Computed values

formula  space group  system  functional  result
trigonal Nb4V2CN5  P3m1  neutral C vacancy (Vac_{C}), periodic cell with 48 atoms  r²SCAN+D3(BJ)-ATM  average DOS within approximately ±0.4 eV of the Fermi level 0.338 states/eV per atom
trigonal RbGaSbH  P3m1  neutral Ne in an interstitial position (Ne_{i}), periodic cell with 36 atoms  M05-2X  calculated largest eigenvalue gap in the neighborhood of the Fermi level 3.907 eV; calculated ε(lowest unoccupied) − ε(highest occupied) 3.907 eV